DFT results

According to DD-PBE0 on HSE06 geometries, the Li–N complex (Li(i)–N(O)) in wurtzite ZnO [#186] (charge +1, spin 1/2, about Cs symmetry, nucleus: Zn with 3 O at 1.93 to 1.94 Å and 1 N at 2.18 Å, 2.18 Å from the atom with the most spin) has a zinc-67 nuclear quadrupole coupling constant (NQCC) of 35.3 MHz and a N↑ − N↓ in the atom's Voronoi cell of 0.064 electrons.